aqueous cleavage of the Zn-O bond of Zn(OH)(H2O)2-OIn(OH)2(H2O) (a cluster model of an oxide of In, Ga, Zn or Sn, such as IGZO or ITO) by H2O2 (keeping its O-O bond), 3 additional explicit waters, etchant concentration 1 mol/L, via initial coordination of the entering group to the metal by LC-ωPBE-D3(BJ)/SMD//B3LYP-D4 (remark: this method missed its lab check; the change with temperature is unreliable; the metal has fewer neighbors than in many solids, so may react far more easily than its film; the metal may hold too few waters; ωB97M-V's barriers on metals are below measured ones; forms with a further bridge, which can be much lower, were left out) -> log10(k_Eyring/s⁻¹) per bond at 80 °C with 1 mol/L etchant 6.3
the aqueous cleavage of the Zr-N bond of Zr(OH)3-NHZr(OH)3 (a cluster model of the oxidised surface of a nitride of Zr) by acid hydrolysis with H3O⁺, 3 further explicit waters, etchant at 1 mol/L, hydrolysis by LC-ωPBE-D3(BJ)/SMD//B3LYP-D4 (remark: this method missed its lab check; the change with temperature is unreliable; rough, as its top isn't a saddle; the metal has fewer neighbors than in many solids, so may react far more easily than its film; the metal may hold too few waters; ωB97M-V's barriers on metals are below measured ones; forms with a further bridge, which can be much lower, were left out) -> log10(k_Eyring/s⁻¹) per bond at 80 °C with 1 mol/L etchant 4.9, log10(k_Eyring/s⁻¹) per bond at 160 °C with 1 mol/L etchant 6.5
neutral hydrolysis of the Si–C bond of the SiC or SiCO model cluster Si(OH)3-CH2SiH3 in water, no further explicit waters, etchant at 1 mol/L, direct path with no adduct by LC-ωPBE-D3(BJ)/SMD//B3LYP-D4 (remark: this method missed its lab check; the change with temperature is unreliable) -> log10(k_Eyring/s⁻¹) per bond at 80 °C in pure water -18.4, log10(k_Eyring/s⁻¹) per bond at 160 °C in pure water -13.6
Si–O bond cleavage in Si(OSiH3)(OH)2-OSiH3 (a cluster model of SiO2) by HF in aqueous solution, 3 additional explicit H₂O, etchant at 1 mol L⁻¹, associative reaction path by LC-ωPBE-D3(BJ)/SMD//B3LYP-D4 (remark: this method missed its lab check; the change with temperature is unreliable) -> log10(k_Eyring/s⁻¹) per bond at 80 °C with 1 mol/L etchant 2.7
reaction of aqueous OH⁻ with Si(SiH3)3-F (a cluster model of Si after halogen etching) that breaks the Si-F bond, 2 additional explicit H₂O, etchant at 1 mol L⁻¹, associative reaction path by DLPNO-CCSD(T)/CBS//B3LYP-D4 plus ωB97M-V/SMD solvation (remark: this method missed its lab check; the change with temperature is unreliable; rough, as its top isn't a saddle) -> log10(k_Eyring/s⁻¹) per bond at 80 °C with 1 mol/L etchant 6.1
aqueous cleavage of the B-N bond of B(OH)2-NHBH2 (a cluster model of boron nitride) by OH⁻, 3 additional explicit H₂O, etchant at 1 mol L⁻¹, associative reaction path by PBE0-D3(BJ)/SMD//B3LYP-D4 (remark: this method missed its lab check; the change with temperature is unreliable) -> log10(k_Eyring/s⁻¹) per bond at 80 °C with 1 mol/L etchant 0.4
the aqueous cleavage of the Si-Ge bond of Si(GeH3)3-GeH3 (a cluster model of SiGe) by F⁻, 3 further explicit waters, etchant at 1 mol/L, associative path by ωB97M-V/C-PCM//B3LYP-D4 (remark: this method missed its lab check; the change with temperature is unreliable; ωB97M-V's barriers for Ge and SiGe are far above those from measured etch rates) -> log10(k_Eyring/s⁻¹) per bond at 80 °C with 1 mol/L etchant -2.5
Si–N bond cleavage by F⁻ in the silicon nitride cluster model Si(NHSiH3)2(NH2)-NHSiH3 in aqueous solution, 3 additional explicit H₂O, etchant at 1 mol L⁻¹, associative reaction path by ωB97M-V/C-PCM//B3LYP-D4 (remark: this method missed its lab check; the change with temperature is unreliable; ωB97M-V's Si-N barriers are far below those from measured etch rates) -> log10(k_Eyring/s⁻¹) per bond at 80 °C with 1 mol/L etchant -0.8
the aqueous cleavage of the Si-O bond of Si(OH)2F-OSi(OH)3 (a cluster model of SiO2) by water (helped by HF), 3 further explicit waters, etchant at 1 mol/L, associative path by LC-ωPBE-D3(BJ)/SMD//B3LYP-D4 (remark: this method missed its lab check; the change with temperature is unreliable) -> log10(k_Eyring/s⁻¹) per bond at 80 °C with 1 mol/L etchant -0.5
H3PO4-facilitated reaction of water with SiH2(SiH3)-SiH3 (a silicon cluster model) that breaks the Si–Si bond in aqueous solution, explicit solvation by 3 extra waters, 1 molar etchant, direct channel, not via an adduct by r²SCAN-D4/SMD//B3LYP-D4 (remark: this method missed its lab check; the change with temperature is unreliable) -> log10(k_Eyring/s⁻¹) per bond at 80 °C with 1 mol/L etchant -9.3, log10(k_Eyring/s⁻¹) per bond at 160 °C with 1 mol/L etchant -6.9
attack of aqueous H3PO4 on native silicon oxide (modeled by the Si(OSiH3)3-H cluster) with rupture of the Si–H bond, 3 additional explicit H₂O, etchant at 1 mol L⁻¹, associative reaction path by ωB97M-V/C-PCM//B3LYP-D4 (remark: this method missed its lab check; the change with temperature is unreliable) -> log10(k_Eyring/s⁻¹) per bond at 80 °C with 1 mol/L etchant -6.2, log10(k_Eyring/s⁻¹) per bond at 160 °C with 1 mol/L etchant -4.9
the aqueous cleavage of the Ge-O bond of Ge(OH)F2-OGe(OH)3 (a cluster model of GeO2) by H2O2 (keeping its O-O bond), 3 further explicit waters, etchant at 1 mol/L, associative path by LC-ωPBE-D3(BJ)/SMD//B3LYP-D4 (remark: this method missed its lab check; the change with temperature is unreliable) -> log10(k_Eyring/s⁻¹) per bond at 80 °C with 1 mol/L etchant 5.6
the aqueous cleavage of the Si-Si bond of Si(OH)3-SiH2OH (a cluster model of silicon) by water, 3 further explicit waters, in pure water, associative path by ωB97M-V/C-PCM//B3LYP-D4 (remark: this method missed its lab check; the change with temperature is unreliable) -> log10(k_Eyring/s⁻¹) per bond at 80 °C in pure water -5.0, log10(k_Eyring/s⁻¹) per bond at 160 °C in pure water -3.6
aqueous cleavage of the Si-H bond of Si(OSiH3)(SiH3)2-H (a cluster model of silicon's native oxide) by water, pure water, 3 explicit water molecules added, via the associative pathway by PBE0-D3(BJ)/SMD//B3LYP-D4 (remark: this method missed its lab check; the change with temperature is unreliable) -> log10(k_Eyring/s⁻¹) per bond at 80 °C in pure water -1.7, log10(k_Eyring/s⁻¹) per bond at 160 °C in pure water -0.7
rupture of the Si–N linkage upon OH⁻ attack on Si(NH2)3–NHSi(NH2)3 (a molecular model of silicon nitride) in aqueous media, 3 additional explicit H₂O, etchant at 1 mol L⁻¹, associative reaction path by r²SCAN-D4/SMD//B3LYP-D4 (remark: this method missed its lab check; the change with temperature is unreliable; ωB97M-V's Si-N barriers are far below those from measured etch rates) -> log10(k_Eyring/s⁻¹) per bond at 80 °C with 1 mol/L etchant 1.1
aqueous cleavage of the Ti-N bond of Ti(NH2)3-NHTi(NH2)3 (a cluster model of a nitrogen-rich nitride of Ti) by H3PO4, 3 additional explicit waters, etchant concentration 1 mol/L, via initial coordination of the entering group to the metal by r²SCAN-D4/SMD//B3LYP-D4 (remark: this method missed its lab check; the change with temperature is unreliable; rough, as its top isn't a saddle; the metal has fewer neighbors than in many solids, so may react far more easily than its film; the metal may hold too few waters; ωB97M-V's barriers on metals are below measured ones; forms with a further bridge, which can be much lower, were left out) -> log10(k_Eyring/s⁻¹) per bond at 80 °C with 1 mol/L etchant 5.7, log10(k_Eyring/s⁻¹) per bond at 160 °C with 1 mol/L etchant 7.1